Simulation summary

SevenNet-l3i5 (machine-learned potential) predicts that the yttrium oxide Y6O in P-31m, trigonal has a volume of 26.9 Å3/atom.
DFT-PBEsol gives the Mn-Co-Ga compound MnCo4Ga3 in R-3m, rhombohedral a volume of 11.4 Å3/atom.
DFT-PBEsol gives the calcium magnesium selenide CaMg2Se3 in Immm, orthorhombic a volume of 22.0 Å3/atom.
SCAN predicts that the Ba-Hf-Ir-Al compound BaHfIrAl in F-43m, cubic has a volume of 19.9 Å3/atom.
DFT (r2SCAN) gives AgSeO3 in P2_1/m, monoclinic a volume of 12.5 Å3/atom.
DFT-PBEsol gives antiperovskite Co4N (biaxially strained by +1.5% in the (111) plane) a volume of 10.0 Å3/atom.
DFT (r2SCAN) predicts that NiSiP in F-43m, cubic has a volume of 13.6 Å3/atom.
DFT (r2SCAN) gives the strontium nickel phosphide SrNiP in P-6m2, hexagonal a volume of 19.8 Å3/atom.
DFT (r2SCAN) predicts that the yttrium scandium indium nitride YSc2InN4 in Pmm2, orthorhombic (biaxially strained by -2% in the (010) plane) has a volume of 12.3 Å3/atom.
PET-OMAD-S (machine-learned potential) predicts that the indium gallium fluoride InGaF6 in R-3, rhombohedral has a volume of 13.4 Å3/atom.
mBEEF predicts that the cadmium mercury selenide CdHgSe2 in P4/mmm, tetragonal has a volume of 23.5 Å3/atom.
PBEsol+D3(BJ) gives MgHg4S4Se in R3m (+1.6% biaxial strain in the (0001) plane) a volume of 25.4 Å3/atom.
DFT (r2SCAN) gives the bismuth sulfide BiS2 in P-1, triclinic a volume of 27.9 Å3/atom.
hybrid DFT (HSE06) predicts that the strontium calcium tin oxide SrCaSn3O8 in Cm, monoclinic has a volume of 14.4 Å3/atom.
hybrid DFT (HSE06) gives the hafnium arsenide HfAs2 in P4/nmm, tetragonal a volume of 18.7 Å3/atom.
DFT (r2SCAN) predicts that Pt6CdAg3 in Pm (+0.75% biaxial strain in the (010) plane) has a volume of 16.1 Å3/atom.